DFT results

Q: What does DD-r2SCANH give for LiCl (P63mc)?
A: The calculated Eg is 9.66 eV.
In the lab, LiCl (NaCl structure, Fm-3m) shows a band gap of 9.4 eV.

Task: estimate the HSE06 result for Cu10Hg3S20Sn5Zn2 (C2).
Answer: calculated Eg 0.86 eV

Task: estimate the r2SCAN+rVV10 result for the AsMgPSi(012) surface (I212121).
Answer: surface energy γ 0.95 J m⁻²

Q: What does r2SCAN+rVV10 give for Ag2CdSiS4 (Pc)?
A: The ΔEf is -0.56 eV/atom.

Task: estimate the r2SCAN result for the Mg7O24Si8(010) surface (C2/m) (remark: perhaps lowered by a distortion).
Answer: surface energy γ 1.10 J m⁻²

Task: estimate the r2SCAN result for Pt10Zr7 (Cmce).
Answer: compression modulus 191 GPa

Q: What does r2SCAN give for a neutral C monovacancy in C3Mo2Sm2 (P21/c) (remark: 4f moments left out)?
A: The vacancy-induced Δμ_tot is 0.53 μ_B.

Task: estimate the HSE06 result for Rb3YF6 (Fm-3m).
Answer: calculated Eg 7.91 eV

Q: What does r2SCAN+rVV10 give for the MnSiY(001) surface (P4/nmm) (spin-restricted)?
A: The work function Φ is 3.16 eV.

Q: What does r2SCAN give for Ni3Pt2Sn4 (P3m1)?
A: The ΔEf is -0.35 eV/atom.

Q: What does r2SCAN give for the CuHfTi(001) surface (P4/nmm)?
A: The surface energy γ is 1.90 J m⁻².

Task: estimate the r2SCAN result for Cu2Ga2HfZr (P-6m2).
Answer: cell volume per atom 16.3 Å³ per atom